Computed values

1. a-InGaZnO4 model prepared by cooling at 270 K/ps, O atom (bonded to 1 In, 2 Ga and 1 Zn at 1.91 to 2.42 Å), undefected host, quenched structure no. 7: HSE06 on r2SCAN geometries (remark: such values missed their lab check; a learned potential made the glass) ¹⁷O C_Q -2.64 MHz